Simulation summary

a-InGaO (In:Ga = 3:1), O atom (bonded to 1 In and 2 Ga; 3.87 Å from the defect) at an O vacancy holding one H (charge -1; as H on metal; the missing O was bonded to 3 In and 1 Ga; nearest metals Ga at 1.3 Å, In at 1.7 Å, In at 2.6 Å, In at 2.6 Å and In at 3.7 Å) by LAK on r2SCAN geometries (remark: such values missed their lab check; a learned potential made the glass; metals trap two of the electrons, and in HSE06 such forms are almost never as stable as charge +1) -> C_Q(¹⁷O) 5.41 MHz
bare Ru(0001), surface Ru atom (bonded to 9 Ru, and to Cl of the adsorbate; level with the adsorbate-free surface's top heavy atom; one of 7 alike) beside reacted Si2Cl6 (split into ClSi (on Ru), 3 × Cl (on Ru) and Cl2Si (on Ru)), coverage 0.99 per nm² by r2SCAN ΔSCF on r2SCAN+rVV10 geometries (remark: its lab check passed, but had no case like this; other products may be lower) -> Ru 3d5/2 core-electron binding energy (CEBE) from EF on a scale anchored to one measured line 279.70 eV, EB(Ru 3d5/2) − EB(substrate Ru 3d5/2) -0.29 eV, initial-state contribution to the Ru 3d5/2 core-level shift relative to the substrate peak -0.24 eV, Ru 3d5/2 core-level shift from the substrate line (final-state part only) -0.05 eV
free-standing (-111) slab of monoclinic (P21/c) ZrO2 with 6 cation layers, bare, doped with 2 N for O and 1 O vacancy per 44 Å² cell, dopants in the middle layers by r2SCAN on r2SCAN+rVV10 geometries (remark: not checked against measurements) -> ΔE_sol (reactant NH3, product H2O) 3.186 eV per N, absolute difference in vacuum-level step between the doped and undoped films 0.24 eV
amorphous 1:2:1 indium-gallium-zinc oxide, Ga atom (bonded to 4 O; to 5 O without the defect; 2.31 Å from the defect) at an O vacancy holding one H (charge +1; as H on metal; the missing O was bonded to 3 Ga; nearest metals Ga at 1.9 Å, Ga at 2.3 Å, Ga at 2.3 Å, Zn at 2.5 Å and Ga at 3.4 Å) by LAK on r2SCAN geometries (remark: such values missed their lab check; a learned potential made the glass) -> gallium-71 quadrupolar coupling C_Q -20.6 MHz
clean (110) surface of tungsten, (cyclopentadienyl)tris(dimethylamido)hafnium adsorbed on a full inhibitor layer of hexafluoroacetylacetone (enol) (bound by Hhfac → C5HO2F6* + ½ H2; 2.0 per nm²), less one molecule per cell,, A = 1.48 nm² per cell by transition-state theory on optB88-vdW//r2SCAN+rVV10 (remark: not checked against measurements; with estimated vibrations) -> Arrhenius E_des for intact molecular desorption at 250 °C 2.47 eV, log10 of the first-order rate constant for molecular desorption in s⁻¹ at 150 °C -5.5, log10 of the first-order rate constant for molecular desorption in s⁻¹ at 250 °C 0.2, log10 of the first-order rate constant for molecular desorption in s⁻¹ at 350 °C 4.0
InGaZnO4 in a low-density amorphous state at 5.53 g/cm³, O atom (bonded to 1 In and 2 Ga; 3.07 Å from the defect) (the higher in coupling of 2 such) at an O vacancy (charge 0; the missing O was bonded to 1 Ga and 2 Zn; nearest metals Ga at 1.4 Å, Zn at 1.8 Å, Ga at 2.9 Å, Zn at 3.1 Å and Ga at 3.8 Å) by r²SCAN (remark: such values missed their lab check; a learned potential made the glass) -> C_Q(¹⁷O) 5.77 MHz, quadrupole asymmetry parameter η 0.50
gas-phase dissociative ionization e⁻ + Nb(NtBu)(OH)3 → Nb(NtBu)(OH)2⁺ + OH + 2 e⁻ by ωB97M-V//ωB97X-D3(BJ) (remark: not checked against measurements) -> thermochemical onset at 0 K 11.80 eV
reduction half-reaction [CoCl2(H2O)4]⁺ + e⁻ → [CoCl2(H2O)4] in water by PBE0-D3(BJ)/SMD//B3LYP-D4 with no outer waters and a literature proton hydration energy (remark: the same calculation in ωB97M-V/SMD missed its lab check; the method's mean absolute error on like measurements is 0.38 V; a closed shell was kept, though an open one is lower) -> standard redox potential (vs. SHE) 2.22 V
amorphous SiO2 film surface with an areal OH density of 4.1/nm², dichlorobis(cyclopentadienyl)hafnium adsorbed, A = 1.45 nm² per cell by transition-state theory on r2SCAN+rVV10 (remark: not checked against measurements; one patch of a glass that a learned potential made; the reference surface relaxed to a lower form; the slab has a lower form) -> Arrhenius E_des for intact molecular desorption at 250 °C 1.21 eV, log10(ν_des / s⁻¹) for desorption of the intact molecule at 250 °C 18.4, log10 of the first-order rate constant for molecular desorption in s⁻¹ at 150 °C 4.0, log10 of the first-order rate constant for molecular desorption in s⁻¹ at 250 °C 6.7, log10 of the first-order rate constant for molecular desorption in s⁻¹ at 350 °C 8.6, log10 of the first-order rate constant for molecular desorption in s⁻¹ at 450 °C 9.9
NiSi (nickel monosilicide) (Pnma, no. 62), sodium diffusion via vacancies, replacing silicon, paired with a silicon vacancy, b the shortest and c the longest axis by r²SCAN (remark: not checked against measurements; activation energies built on it missed their lab check) -> Em along [010] 1.50 eV, upper bound on the barrier to 3D long-range migration, Em 1.71 eV, highest transition-state energy among the impurity hops, referenced to the ground-state impurity–vacancy complex 0.21 eV
SiC (F-43m), in shear on (111) along [-1-12], other stresses relaxed by r²SCAN -> strain energy at 33.2% shear strain 679.0 meV per atom, strain energy at 35% shear strain 730.2 meV per atom
trimethyl(pyrrolidino)silane adsorbed on hydroxylated anatase TiO2(001), with 4.7 terminal OH per nm², associative (non-dissociative) adsorption at 0.78 nm⁻² by r2SCAN+rVV10 (remark: the real surface's reconstruction is left out; at best metastable, as a reacted form is lower in r2SCAN+rVV10) -> shortest bond from adsorbate N to surface Ti 2.42 Å, largest Δr(Si–N) upon adsorption 0.088 Å, largest Δr(C–N) upon adsorption 0.048 Å, largest Δr(Si–C) upon adsorption -0.014 Å
Li interstitial in a-MgAl2O4, q = +1 e, averaged over the simulation cells by r²SCAN (remark: a learned potential made the glass) -> QTAIM charge of Li at the transition state of migration 0.90 e, M_tot (migration transition state) 0 μ_B, nearest-neighbor distance of Li at the transition state of migration 1.94 Å, strain energy of the glass at the transition state of migration 1.25 eV
removal of one bromine atom from an isolated InClBr molecule to leave InCl by CCSD(T)//ωB97X-D3(BJ) (remark: not checked against measurements) -> bond dissociation energy D_0 1.29 eV
removal of SiH3 from gaseous Si(SiH3)Cl3 to leave SiCl3 by B2GP-PLYP-D3(BJ)//ωB97X-D3(BJ) (remark: not checked against measurements) -> bond dissociation energy D_0 3.28 eV
Ag (metallic silver) (Fm-3m, no. 225), free-standing 1.19 nm thick (111) film, 5-layer slab at 300 K, current in the [10-1] direction by PBEsol on rescaled r2SCAN geometries (remark: not checked against measurements) -> ballistic conductance per unit width 14.0 G₀/nm, ballistic electrical conductance divided by cross-section area 0.927 ×10¹⁵ S/m², ratio of ballistic conductance per cross-sectional area to that of the bulk 1.00, conductivity relative to bulk at the same constant relaxation time 0.955
(211) twin in C54-TiSi2, axes labelled so that a < b < c by r²SCAN (remark: not checked against measurements) -> EGB 1.61 J m⁻², excess volume per area, ΔV/A 0.12 Å
the gas-phase dissociative electron attachment e⁻ + BH2F → BH2⁻ + F by B2GP-PLYP-D3(BJ)//ωB97X-D3(BJ) (remark: not checked against measurements; a ground state's spin is unsure) -> thermochemical onset at 0 K 7.07 eV
fluorinated m-HfO2(-111) (18.3 F/nm²), one impact of a neutral 25 eV Ar atom, incident along the normal, aimed at a point 0.1 Å from the middle of the widest gap between the top atoms, on a line that passes 1.73 Å from F 1.0 Å above the top and 1.85 Å from F 0.3 Å above the top, slab at 0 K by r2SCAN molecular dynamics (remark: one trajectory, not a mean) -> maximum depth d_max of Ar below the topmost host atom (negative above it) -1.00 Å, minimum projectile–F separation during the impact 1.92 Å, minimum projectile–Hf separation during the impact 1.64 Å, minimum projectile–O separation during the impact 2.08 Å, maximum recoil energy of any O target atom 0.76 eV, maximum recoil energy of any Hf target atom 6.86 eV
B-doped wurtzite GaN with B on 16.7% of cation sites, film orientation (0001), -3% biaxial strain, Ga40B8N48 simulation cell, one quasi-random structure by r2SCAN+rVV10 (remark: not checked against measurements) -> thickness coupling coefficient kt² 0.1 %
bare TiN(100) versus amorphous Si3N4 with 4.3 NH2 and 4.3 NH per nm², initial uptake of tricarbonyl(trimethylenemethane)ruthenium after the inhibitor butanethiol (100 Pa; a full layer wherever it stays), precursor at 10 Pa by transition-state theory on r2SCAN+rVV10 (no better than guessing on published processes) (remark: this method missed its lab check on sticking probabilities; first steps on ideal surfaces, not a film's selectivity; one patch of a glass that a learned potential made; the limits are for a further step that takes 1 s or no time; the slab has a lower form; this approach missed its lab check on selectivity; uptake on TiN(100) may be too low) -> lower bound of log10 of the TiN(100)-to-Si3N4 uptake-rate ratio at 150 °C -53.6, lower bound of log10 of the TiN(100)-to-Si3N4 uptake-rate ratio at 250 °C -43.7, lower bound of log10 of the TiN(100)-to-Si3N4 uptake-rate ratio at 350 °C -37.0, upper bound of the log10 uptake-rate ratio of TiN(100) to Si3N4 at 150 °C -49.6, upper bound of the log10 uptake-rate ratio of TiN(100) to Si3N4 at 250 °C -38.7, upper bound of the log10 uptake-rate ratio of TiN(100) to Si3N4 at 350 °C -32.9
a-Si3N4 surface bearing 4.3 NH2 groups and 4.3 NH groups per nm², reaction [C2H3O2]* + Ru(chd)(CO)3 → [C2H3O2]Ru(chd)(CO)2* + CO (Ru(chd)(CO)3 = tricarbonyl(1,3-cyclohexadiene)ruthenium) at a full inhibitor layer of acetic acid (bound by AcOH + NH2* → C2H3O2* + NH3; 4.3 per nm²), less one molecule per cell,, A = 1.16 nm² per cell by rev-vdW-DF2//r2SCAN+rVV10 (remark: not checked against measurements; its edge-sharing tetrahedra may be unusually reactive; one patch of a glass that a learned potential made; the slab has a lower form) -> energy change of reaction from isolated reactants to adsorbed products 0.79 eV
ε-Au3In, r2SCAN-optimized geometry with lattice parameters a < c < b by LAK + Boltzmann transport with a constant mean free path (remark: not checked against measurements) -> orbital magnetoresistance with the field perpendicular to the current (three-axis average, field × mean free path = 100 T nm) 2.7 %, orbital magnetoresistance with the field perpendicular to the current (three-axis average, field × mean free path = 1000 T nm) 51 %, three-axis-averaged longitudinal orbital magnetoresistance at Bλ = 100 T·nm 1.4 %, three-axis-averaged longitudinal orbital magnetoresistance at Bλ = 1000 T·nm 21 %
bare Cu(111), reaction Ru(dmbd)(CO)3 → Ru(dmbd)(CO)2* + CO* (Ru(dmbd)(CO)3 = tricarbonyl(2,3-dimethylbutadiene)ruthenium) at a full inhibitor layer of acetic acid (bound by AcOH → C2H3O2* + ½ H2; 6.7 per nm²), less one molecule per cell,, 1.48 nm² cell, gas at 10 Pa by transition-state theory on rev-vdW-DF2//r2SCAN+rVV10 (remark: not checked against measurements; a higher saddle may lie on the way; a surface atom is drawn up, over an unknown barrier; an unconfirmed saddle; with estimated vibrations) -> log k (base 10, k in s⁻¹) for the surface reaction from the adsorbed state at 250 °C -12.3